Calculated properties

individual S atom on an uncovered InP(110) substrate | r²SCAN+rVV10 (remark: this method missed its lab check on barriers; probably depends on the cell's size) | Ea for hopping along the second-fastest diffusion direction 0.958 eV
a single Ag adatom on bare InAs(110) | PBEsol (remark: the same calculation in r2SCAN+rVV10 missed its lab check on barriers; the program warned about an electronic state) | Ea for hopping along the second-fastest diffusion direction 0.840 eV
individual Ru atom on an uncovered GaAs(110) substrate | r²SCAN+rVV10 (remark: this method missed its lab check on barriers; the adatom is metastable, as it's lower once it enters or rearranges the surface; it may sink or react before it hops; a lower route may have been missed; it lies within the top layers, so is no ordinary adatom; the saddle lies beneath the surface; functionals disagree on its spin) | Ea for hopping along the second-fastest diffusion direction 1.192 eV
single Co adatom on W-substituted Cu(100) (W in 1/4 of the top layer) | r²SCAN+rVV10 (remark: not checked against measurements; the adatom is metastable, as it's lower once it enters or rearranges the surface; the adatom is partly embedded, or the surface buckles under it; probably depends on the cell's size; the added element's arrangement is assumed) | Ea for hopping along the second-fastest diffusion direction 0.710 eV